First-principles data

Within optB88-vdW, Cu substituting for Au in Sr8RhAu2 (C2/m) (1 in 6) (remark: doubtful: it includes the strain energy of another functional's geometry) is found to have a substitution energy of 1.7 eV.

W substituting for Zr in ZrNi2Al5 (I4/mmm) (1 in 5) was studied in optB86b-vdW (remark: doubtful: it includes the strain energy of another functional's geometry), where its substitution energy equals 2.1 eV.

An antimony-for-cadmium substitution (next to 3 S and 1 Te) in trigonal Zn4Cd2S3Te3 (P3m1) (1 in 8) was studied in r²SCAN, where its substitution energy equals 2.8 eV.

Within rVV10, a phosphorus-for-selenium substitution (site 3 of 4) in trigonal SnTiS2Se2 (P3m1) (1 in 16) is found to have a substitution energy of 1.3 eV.

Within r²SCAN, a tungsten-for-titanium substitution (site 1 of 3) in trigonal Ti5NbC6 (P-3m1) (1 in 20) is found to have a substitution energy of 1.4 eV.

A hafnium-for-titanium substitution in cubic Ti3Si (Pm-3n) (1 in 24) was studied in r2SCAN+SOC, where its substitution energy equals 0.4 eV.

Bi substituting for Ge in SrCuPtGe2 (I-4m2) (1 in 10) was studied in PET-MAD-S 1.6 (machine-learned potential), where its substitution energy equals 0.2 eV.

A cadmium-for-indium substitution in tetragonal InPtRh2 (I4/mmm) (1 in 8) was studied in PBEsol, where its substitution energy equals 0.8 eV.

Within vdW-DF3-opt2, an indium-for-zinc substitution in tetragonal ZnCu2Zr2 (P4/mbm) (1 in 6) (remark: doubtful: it includes the strain energy of another functional's geometry) is found to have a substitution energy of -0.5 eV.

I substituting for Te (site 1 of 3) in Hg2SeTe (P3m1) (1 in 9) was studied in PBEsol, where its substitution energy equals -0.2 eV.

An arsenic-for-silicon substitution (9-fold site) in orthorhombic Pt2Y3Si3 (Cmcm) (1 in 18) was studied in r2SCAN+SOC (remark: doubtful: it includes the strain energy of another functional's geometry), where its substitution energy equals -0.7 eV.

A zinc-for-silicon substitution in beta-YDS (C2/m) (1 in 6) was studied in r2SCAN+D3(BJ), where its substitution energy equals 9.8 eV.

Si substituting for Ga (next to 2 As and 2 P) in Ga5P2As2Sb (C2) (1 in 15) was studied in PBEsol, where its substitution energy equals 1.4 eV.

A gallium-for-aluminum substitution (site 1 of 3) in rhombohedral Al3Ag5 (R3m) (1 in 12) was studied in LDA (remark: doubtful: it includes the strain energy of another functional's geometry), where its substitution energy equals 0.1 eV.

Within r2SCAN+SOC, a gallium-for-tin substitution (next to 6 Ag and 6 Sn) in orthorhombic Sn3Ag7Au2 (Amm2) (1 in 9) (remark: doubtful: it includes the strain energy of another functional's geometry) is found to have a substitution energy of -0.4 eV.

A hafnium-for-magnesium substitution in geikielite (magnesium metatitanate) (R-3) (1 in 8) was studied in LDA (remark: doubtful: it includes the strain energy of another functional's geometry), where its substitution energy equals 0.1 eV.

Within r²SCAN, a rhodium-for-lead substitution in pyrite-type lead(IV) oxide (Pa-3) (1 in 8) is found to have a substitution energy of 0.9 eV.

A lead-for-bismuth substitution in trigonal LiGeBiTe3 (P3m1) (1 in 4) was studied in HSE06 (remark: doubtful: it includes the strain energy of another functional's geometry), where its substitution energy equals 0.2 eV.

Cu substituting for Hf in HfSiO4 (I41/amd) (1 in 8) was studied in HSE06 (remark: doubtful: it includes the strain energy of another functional's geometry), where its substitution energy equals 14.7 eV.

A ruthenium-for-tantalum substitution in monoclinic TaBiBa2O6 (1 in 4) was studied in vdW-DF-C09 (remark: doubtful: it includes the strain energy of another functional's geometry), where its substitution energy equals 7.4 eV.

Pt substituting for Al (next to 6 Al and 8 Ru) in Ru2Al3 (I4/mmm) (1 in 15) was studied in AM05 (remark: doubtful: it includes the strain energy of another functional's geometry), where its substitution energy equals 1.4 eV.

O substituting for N in TaN (I41md) (1 in 18) was studied in r²SCAN, where its substitution energy equals 0.0 eV.

A mercury-for-zinc substitution in cubic ZnAgScY (F-43m) (1 in 8) was studied in PBEsol, where its substitution energy equals -0.5 eV.

A silver-for-platinum substitution in tetragonal diplatinum silicide (I4/mmm) (1 in 16) was studied in HSE06, where its substitution energy equals 2.1 eV.

Sn substituting for Ga in Ag2Ga2S3Te (C2) (1 in 8) was studied in HSE06 (remark: doubtful: it includes the strain energy of another functional's geometry), where its substitution energy equals 1.9 eV.

Within HSE06, a carbon-for-nitrogen substitution (site 4 of 4) in rhombohedral ordered Ga0.75Al0.25N (R3m) (1 in 16) (remark: doubtful: it includes the strain energy of another functional's geometry) is found to have a substitution energy of 4.8 eV.

A bismuth-for-antimony substitution in monoclinic Pt7MgSb2P2 (C2/m) (1 in 8) was studied in PET-OMat-S (machine-learned potential), where its substitution energy equals 0.3 eV.

Within r²SCAN, In substituting for Si in MgCu2SiS2Se2 (Fmm2) (1 in 4) is found to have a substitution energy of 0.3 eV.

Within LDA, a tin-for-silicon substitution (site 2 of 2) in orthorhombic AgCa2Si3 (Fmmm) (1 in 12) (remark: doubtful: it includes the strain energy of another functional's geometry) is found to have a substitution energy of 0.5 eV.

A gold-for-gallium substitution in chalcopyrite copper gallium disulfide (1 in 8) was studied in r²SCAN, where its substitution energy equals 2.7 eV.

Within HSE06, a lead-for-niobium substitution in rhombohedral Nb3ZrMg4N8 (R-3m) (1 in 6) is found to have a substitution energy of 6.7 eV.

Within HSE06, Si substituting for Ga in LaGa3 (P63/mmc) (1 in 18) is found to have a substitution energy of 0.3 eV.